Simulation summary

| compound | symmetry | case | theory | remark | top zone-centre optical mode [cm-1] |
|---|---|---|---|---|---|
| Na2GeMoN4 | I-4 | -1.6% uniaxial strain along [001] | DFT (PBEsol) | without LO-TO splitting | 960 |